DFT results

sapphire (Al2O3), V_O-N_O associate, charge +2, spin 1/2, about C1 symmetry, nucleus: Al with 5 O at 1.86 to 1.97 Å and 1 N at 2.00 Å, 2.0 Å from the atom with the most spin / DD-PBE0 on HSE06 geometries / quadrupole coupling eQVzz/h of ²⁷Al: -1.75 MHz / net spin on the atom (in its Voronoi cell): 0.006 electrons
wurtzite AlN (space group P63mc), Si on N's site, charge 0, spin 1/2, about C1 symmetry, nucleus: Al with 3 N at 1.87 to 1.88 Å and 1 Si at 2.22 Å, 2.22 Å from the atom with the most spin / r2SCAN on HSE06 geometries / quadrupole coupling eQVzz/h of ²⁷Al: -2.65 MHz / net spin on the atom (in its Voronoi cell): 0.010 electrons